Calculated properties

| formula | case | functional | remark | result |
|---|---|---|---|---|
| amorphous ternary oxide containing indium and zinc in a mole ratio of 1 to 5 | O atom (neighbours Zn at 1.89 Å (which has 3 O), Zn at 1.97 Å (4 O), Zn at 2.01 Å (4 O), In at 2.23 Å (4 O); 3.37 Å from the defect) at an O vacancy holding one H (charge 0; as H on metal; the missing O was bonded to 3 In; nearest metals In at 2.1 Å, In at 2.2 Å, In at 2.8 Å, In at 3.5 Å and Zn at 3.6 Å) | LAK on r2SCAN geometries | a learned potential made the glass; it may ionize in a larger cell; this form is never the stable one in HSE06 | s-like net spin within the atom's PAW radius 0.008 electrons; p-orbital spin population in the atom's PAW sphere 0.059 electrons |
| CH2CH2OH on Cp-precovered Mo(110) (2.3 Cp/nm²) | 1.75 nm² cell | r2SCAN+rVV10//rev-vdW-DF2 | the same calculation in rev-vdW-DF2 missed its lab check on clean surfaces | E_f [CH4(g)/H2O(g)/H2(g) reference] 1.28 eV |
| exit-channel complex of the gas-phase VCl4 + SiCl3 → VCl3 + SiCl4 abstraction | triplet | ωB97X-D3(BJ) | - | length of the V–Cl bond that is cleaved in the reaction 2.46 Å; V–Cl Mayer BO (bond cleaved in the reaction) 0.42; Si–Cl distance (bond formed in the reaction) 2.09 Å; Mayer bond order for the silicon–chlorine bond established in the course of the reaction 0.99 |
| amorphous 1:4:1 indium-gallium-zinc oxide | Ga atom (neighbours O at 1.86, 1.86, 1.96, 1.97 and 1.99 Å; nearest metal Zn at 2.87 Å; 3.83 Å from the defect) at an O vacancy (charge +2; the missing O was bonded to 2 Ga and 1 Zn; nearest metals Ga at 2.2 Å, Zn at 2.5 Å, Ga at 2.9 Å, Ga at 3.0 Å and Ga at 3.2 Å) | r2SCAN ΔSCF | not checked against measurements; a learned potential made the glass; includes a lasting rearrangement of the glass; without the cell's charged background, about 0.2 eV higher per unit of positive charge | E_B(Ga 2p) − ⟨E_B(Ga 2p, defect-free film)⟩ -0.66 eV |
| gaseous NiS | name: nickel monosulfide | binary-encounter-Bethe (BEB) theory on G0W0 levels//ωB97X-D3(BJ) | not checked against measurements | maximum total electron ionization cross section σ_max 8.00 Å²; electron energy at the peak of the ionisation cross section 84 eV |
| polar orthorhombic (Pca21) HfO2 with Y on 6.25% of the cation sites and compensating vacancies on 1.56% of the O sites | (001) film at -2% biaxial strain, one quasi-random Hf30Y2O63 cell, uniform polarization reversal with oxygen crossing the cation planes, through Pbcm | r2SCAN+rVV10 | this method missed its lab check; real films switch at far lower fields | intrinsic switching field from the maximum slope of the energy path, forward 21.2 MV/cm; homogeneous-switching coercive field from the path's steepest slope, backward 21.3 MV/cm |
| H-covered Si(001)-2×1, strained by −3.0% in its plane | neutral Al atom on Si's site, 2.22 nm² cell | HSE06-D3(BJ)//r2SCAN+rVV10 | its electronic state is in doubt; its k-points omit Γ, so the gap may be too wide | theoretical gap of the thin slab with its surface states (with Al in the ninth atomic layer) 0.19 eV; highest occupied level of the slab (with Al in the ninth atomic layer, relative to vacuum) -5.01 eV; lowest unoccupied level of the slab (with Al in the ninth atomic layer, relative to vacuum) -4.82 eV |
| gas-phase dissociation TeCl(NEt2) → TeCl + NEt2 | - | CCSD(T)//ωB97X-D3(BJ) | not checked against measurements | BDE at 0 K 2.02 eV |
| aqueous cleavage of the Si-H bond of SiH2(NH2)-H (a cluster model of hydrogen-rich nitride or polysilazane) by F⁻ | 3 further explicit waters, etchant at 1 mol/L, associative path | ωB97M-V/SMD//B3LYP-D4 | this method missed its lab check | ΔG‡ component at 25 °C from the electronic energy in vacuum -20.1 kJ/mol; continuum solvation component of the Gibbs free energy barrier at 25 °C 10.7 kJ/mol; ZPE correction to the activation free energy at 25 °C 18.1 kJ/mol; thermal contribution to the activation enthalpy (excluding zero-point energy) at 25 °C -7.0 kJ/mol; entropic barrier −TΔS‡ at 25 °C 62.7 kJ/mol |
| AlN:Sr,Zr (8.33 and 8.33 cat%, respectively), layered hexagonal structure with the layers fixed flat | stress-free, one quasi-random Al40Sr4Zr4N48 cell | r2SCAN+rVV10 | - | volume per cation 21.88 Å3; c-to-a ratio 1.277 |
| bare β-Si3N4(0001) | C atom (bonded to 3 H and C; 1.9 Å above the adsorbate-free surface's top heavy atom; one of 2 alike) of intact adsorbed SiH3(NiPr2), coverage 0.67 per nm² | r2SCAN ΔSCF on r2SCAN+rVV10 geometries | its lab check passed, but had no case like this; the surface is metastable, as it has a lower form; at best metastable, as a reacted form is lower | E_B(C 1s) (adsorbate-free surface E_vac = 0, calibrated to one experimental line) 290.99 eV |
| amorphous ternary oxide containing gallium and zinc in a mole ratio of 1 to 2 | O atom (neighbours Ga at 1.84 Å (which has 4 O), Zn at 1.87 Å (4 O), Zn at 1.99 Å (4 O); 2.63 Å from the defect) at an O vacancy (charge +2; the missing O was bonded to 1 Ga and 2 Zn; nearest metals Zn at 2.1 Å, Ga at 2.5 Å, Zn at 2.5 Å, Ga at 2.6 Å and Ga at 3.7 Å) | r2SCAN with a full core hole | such values missed their lab check; a learned potential made the glass | oxygen K-edge absorption threshold shift ΔE relative to the same atom in the absence of the defect 0.11 eV; shift in the center of gravity of the O K-edge absorption relative to the same atom without the defect -0.10 eV |